DFT results

amorphous 67.5SiO2-25La2O3-7.5TiO2 (mol%) / r²SCAN (remark: a learned potential made the glass) / static dielectric constant: 12.5